According to optB88-vdW on rev-vdW-DF2 geometries, an ordered monolayer of the carboxylic acid C19H38O2 (R-COOH → RCOO* + H*, R = octadecyl, H* on a surface anion) on bare RuO2(110) (remark: not checked against measurements; r2SCAN+rVV10's magnetism here may be an artefact; a small difference, which magnifies errors; at one density or more, without spin, though the layer may be magnetic) has a ΔE per added molecule (2.55 → 3.40 molecules/nm², ΔE < 0 favorable) of -3.8 eV.

At the r2SCAN+rVV10 on rev-vdW-DF2 geometries level, an ordered monolayer of the carboxylic acid C8H8O2 (R-COOH → RCOO* + ½ H2, R = benzyl) on bare W(110) (remark: not checked against measurements; a small difference, which magnifies errors; at one density or more, a carboxylate has bent over, and binds through its carbon too) shows a ΔE per added molecule (4.04 → 4.72 molecules/nm², ΔE < 0 favorable) of -3.0 eV.

According to optB88-vdW on rev-vdW-DF2 geometries, an ordered monolayer of the thiol C11H24OS (R-SH → RS* + ½ H2, R = 11-hydroxyundecyl) on bare RuAl(110) surface (remark: not checked against measurements; r2SCAN+rVV10's magnetism here may be an artefact; a small difference, which magnifies errors) has a ΔE per added molecule (3.19 → 3.99 molecules/nm², ΔE < 0 favorable) of -3.8 eV and a ΔE per added molecule (3.99 → 5.32 molecules/nm², ΔE < 0 favorable) of -3.1 eV.

At the rev-vdW-DF2 level, an ordered monolayer of the phosphonic acid C4H11O3P (R-PO(OH)2 → RPO3* + H2, R = butyl) on clean Rh(111) (remark: not checked against measurements; a small difference, which magnifies errors) shows a ΔE per added molecule (3.22 → 4.02 molecules/nm², ΔE < 0 favorable) of -0.9 eV and a ΔE per added molecule (4.02 → 4.60 molecules/nm², ΔE < 0 favorable) of -0.9 eV.

According to optB88-vdW on rev-vdW-DF2 geometries, an ordered monolayer of the phosphonic acid C4H11O3P (R-PO(OH)2 → RPO3* + H2, R = butyl) on clean Al(111) (remark: not checked against measurements; a thicker slab binds a little more weakly; a small difference, which magnifies errors) has a ΔE per added molecule (3.63 → 4.15 molecules/nm², ΔE < 0 favorable) of -3.9 eV.

At the optB88-vdW on rev-vdW-DF2 geometries level, an ordered monolayer of the carboxylic acid C13H26O2 (R-COOH → RCOO* + H*, R = dodecyl, H* on a surface anion) on bare AlN(10-10) surface (remark: not checked against measurements; a small difference, which magnifies errors) shows a ΔE per added molecule (2.59 → 3.24 molecules/nm², ΔE < 0 favorable) of -6.3 eV and a ΔE per added molecule (3.24 → 4.32 molecules/nm², ΔE < 0 favorable) of -3.8 eV.

According to r2SCAN+rVV10 on rev-vdW-DF2 geometries, an ordered monolayer of the phosphonic acid C6H7O3P (R-PO(OH)2 → RPO3H* + ½ H2, R = phenyl) on bare Nb(110) (remark: not checked against measurements; a small difference, which magnifies errors; at one density or more, a packing that reacted further is lower, so the layer may not last) has a ΔE per added molecule (4.34 → 5.21 molecules/nm², ΔE < 0 favorable) of -0.4 eV.

At the optB88-vdW on rev-vdW-DF2 geometries level, an ordered monolayer of the carboxylic acid C5H10O2 (R-COOH → RCOO* + ½ H2, R = butyl) on bare CoSi2(111), ending in a Si-Co-Si trilayer (remark: not checked against measurements; a small difference, which magnifies errors; at one density or more, includes a rearrangement of the surface) shows a ΔE per added molecule (4.10 → 5.47 molecules/nm², ΔE < 0 favorable) of 0.5 eV.

According to BEEF-vdW on rev-vdW-DF2 geometries, an ordered monolayer of the sulfonic acid C4H10O3S (R-SO3H → RSO3* + H*, R = butyl, H* on a surface anion) on bare monoclinic ZrO2(-111) (remark: not checked against measurements; a small difference, which magnifies errors) has a ΔE per added molecule (2.25 → 4.51 molecules/nm², ΔE < 0 favorable) of -1.3 eV.

At the rev-vdW-DF2 level, an ordered monolayer of the thiol C11H22S (R-SH → RS* + H*, R = undec-10-enyl, H* on a surface anion) on bare GaN(10-10) surface (remark: not checked against measurements; a small difference, which magnifies errors) shows a ΔE per added molecule (2.43 → 3.04 molecules/nm², ΔE < 0 favorable) of -3.9 eV and a ΔE per added molecule (3.04 → 4.06 molecules/nm², ΔE < 0 favorable) of -3.4 eV.

At the optB88-vdW on rev-vdW-DF2 geometries level, an ordered monolayer of the alkene C6H12 (Ge-H* + R-CH=CH2 → Ge-CH2CH2R*, R = butyl) on Ge(111), with one H on each top Ge atom (remark: not checked against measurements; a small difference, which magnifies errors) shows a ΔE per added molecule (3.61 → 4.81 molecules/nm², ΔE < 0 favorable) of -1.9 eV.

According to optB88-vdW on rev-vdW-DF2 geometries, an ordered monolayer of the carboxylic acid C8H8O2 (R-COOH → RCOO* + H*, R = benzyl, H* on a surface anion) on bare rutile TiO2(110) (remark: not checked against measurements; sensitive to the slab's thickness; a small difference, which magnifies errors; at one density or more, not every molecule is bonded to the surface; at one density or more, protons moved, so the layer isn't quite the equation's product) has a ΔE per added molecule (3.49 → 5.23 molecules/nm², ΔE < 0 favorable) of -0.9 eV.

According to r2SCAN+rVV10 on rev-vdW-DF2 geometries, an ordered monolayer of the sulfonic acid C8H18O3S (R-SO3H → RSO3* + ½ H2, R = octyl) on clean Ta(110) (remark: not checked against measurements; a small difference, which magnifies errors) has a ΔE per added molecule (3.72 → 4.35 molecules/nm², ΔE < 0 favorable) of -3.3 eV and a ΔE per added molecule (4.35 → 5.21 molecules/nm², ΔE < 0 favorable) of -2.9 eV.

At the r2SCAN+rVV10 on rev-vdW-DF2 geometries level, an ordered monolayer of the amine C4H11N (R-NH2 → RNH2*, R = butyl) on bare TiN(100) surface (remark: not checked against measurements; a small difference, which magnifies errors) shows a ΔE per added molecule (3.20 → 3.74 molecules/nm², ΔE < 0 favorable) of -0.8 eV and a ΔE per added molecule (3.74 → 4.48 molecules/nm², ΔE < 0 favorable) of -1.0 eV.

According to optB88-vdW on rev-vdW-DF2 geometries, an ordered monolayer of the phosphonic acid C11H26NO3P (R-PO(OH)2 → RPO3H* + H*, R = 11-aminoundecyl, H* on a surface anion) on adsorbate-free wurtzite-structure ZnO(10-10) (remark: not checked against measurements; a small difference, which magnifies errors; at one density or more, a proton has passed between the heads, so the equation gives their average form) has a ΔE per added molecule (2.98 → 3.98 molecules/nm², ΔE < 0 favorable) of -3.7 eV.

At the optB88-vdW on rev-vdW-DF2 geometries level, an ordered monolayer of the alcohol C4H10O (R-OH → RO* + H*, R = butyl, H* on a surface anion) on clean rutile SnO2(110) (remark: not checked against measurements; sensitive to the slab's thickness; a small difference, which magnifies errors; at one density or more, protons moved, so the layer isn't quite the equation's product) shows a ΔE per added molecule (3.11 → 4.66 molecules/nm², ΔE < 0 favorable) of -1.3 eV.